Simulation summary

[PBE] In2CS (R3m), Hg_In (3-fold site), Hg doping level: 12.5%: calculated gap between filled and empty levels = 0.000 eV
[PBE+D3(BJ)] Ga2NAs(11-20) surface (R3m), 5.4 Å thick film: density of states within about 0.2 eV of the Fermi level = 0.404 states/eV per atom